DFT results

| Crystal | Space group | System | Functional | Remark | ΔE_f [eV] |
|---|---|---|---|---|---|
| Y6UO12 | R-3 | neutral Y vacancy, 38-atom cell, from the pure elements | r2SCAN meta-GGA | - | 14.36 |
| orthorhombic Zr3Co4Ge2Si2 | No. 71 | neutral cobalt antisite on the germanium site, 33-atom cell, from the pure elements | MS-B86bl | doubtful: it includes the strain energy of another functional's geometry | 2.00 |
| GeNb2SiSb2 | P-4m2 | neutral Nb-on-Sb antisite, 24-atom cell, from the pure elements | SevenNet-l3i5 (machine-learned potential) | - | 1.94 |
| rhombohedral Sr3Bi2S4Te2 | No. 166 | neutral bismuth antisite on the tellurium site, 33-atom cell, from the pure elements | r2SCAN+D3(BJ) | - | 1.44 |
| monoclinic La3Ru2Zn9 intermetallic | No. 12 | neutral oxygen in an interstitial position, 28-atom cell, from the pure elements | DFT (PBEsol) | - | -3.56 |
| Zr4VCN4 | P1 | neutral N vacancy (site 4 of 4), 30-atom cell, from the pure elements | r2SCAN meta-GGA | - | 3.54 |
| cubic YbNi4Au intermetallic | No. 216 | neutral ytterbium vacancy, 24-atom cell, from the pure elements | HSE06 hybrid DFT | doubtful: it includes the strain energy of another functional's geometry | 1.50 |
| hexagonal zirconium lead carbide Zr2PbC | No. 194 | neutral carbon vacancy, 32-atom cell, from the pure elements | r2SCAN+SOC | doubtful: it includes the strain energy of another functional's geometry | 3.43 |
| rhombohedral hafnium tantalum carbide Hf4TaC5 | No. 166 | neutral tantalum antisite on the hafnium site (site 1 of 2), 30-atom cell, from the pure elements | optB88-vdW | doubtful: it includes the strain energy of another functional's geometry | 0.49 |
| orthorhombic magnesium zinc tin oxide Mg3ZnSn2O8 | No. 44 | neutral oxygen vacancy (next to 2 Mg, 1 Sn and 1 Zn), 28-atom cell, from the pure elements | r2SCAN meta-GGA | - | 4.86 |
| rhombohedral magnesium tantalum manganese nitride Mg4Ta3MnN8 | No. 166 | neutral manganese antisite on the tantalum site, 32-atom cell, from the pure elements | DFT (PBEsol) | - | 2.03 |
| tetragonal Y2Ni4GeAs3 | No. 115 | neutral nickel antisite on the arsenic site (4-fold site), 30-atom cell, from the pure elements | PET-OMat-S (machine-learned potential) | - | 0.45 |
| orthorhombic Mg2Cd4SeTe5 | No. 25 | neutral magnesium vacancy (site 1 of 2), 24-atom cell, from the pure elements | DFT-LDA | doubtful: it includes the strain energy of another functional's geometry | 4.17 |
| rhombohedral Hf2CSn | No. 160 | neutral hafnium vacancy (site 2 of 2), 28-atom cell, from the pure elements | r2SCAN+D3(BJ)-ATM | doubtful: it includes the strain energy of another functional's geometry | 4.14 |
| RuAl5 | I4/mcm | neutral Al vacancy (2-fold site), 24-atom cell, Ru-rich | DFT-LDA | doubtful: it includes the strain energy of another functional's geometry | 2.00 |
| monoclinic thallium zirconium telluride Tl4ZrTe4 | No. 12 | neutral thallium vacancy (5-fold site), 27-atom cell, from the pure elements | OFR2 | doubtful: it includes the strain energy of another functional's geometry | 1.15 |
| rhombohedral Mo3IrPtAl3 intermetallic | No. 146 | neutral iridium antisite on the platinum site, 32-atom cell, from the pure elements | r2SCAN+SOC | doubtful: it includes the strain energy of another functional's geometry | -0.06 |
| Al5AsSb4 | I-4 | neutral H interstitial, 40-atom cell, from the pure elements | DFT (PBEsol) | - | 1.59 |
| Sc4ZnS2 | Cmcm | neutral Zn vacancy, 28-atom cell, from the pure elements | DFT (PBEsol) | doubtful: it relaxed to a cell whose proportions differ from the given one's by over 8% | 1.56 |
| GaBAs2 | Fmm2 | neutral Cu interstitial, 32-atom cell, from the pure elements | PET-OMAD-S (machine-learned potential) | - | 1.90 |
| tetragonal Ca2Ir3ZnGa4 intermetallic | No. 115 | neutral carbon in an interstitial position, 30-atom cell, from the pure elements | r2SCAN meta-GGA | doubtful | 1.62 |
| In2Ga6N7As | P3m1 | neutral N vacancy (site 4 of 7), 48-atom cell, from the pure elements | r2SCAN meta-GGA | - | 3.20 |
| vanadium(IV) selenide | - | neutral vanadium antisite on the selenium site in a sheet, 36-atom cell, V-rich | DFT-LDA | doubtful: it includes the strain energy of another functional's geometry | 2.00 |
| rhombohedral titanium hafnium niobium carbide TiHf2NbC4 | No. 160 | neutral carbon vacancy (next to 6 Hf), 32-atom cell, from the pure elements | r2SCAN+SOC | doubtful: it includes the strain energy of another functional's geometry | 1.65 |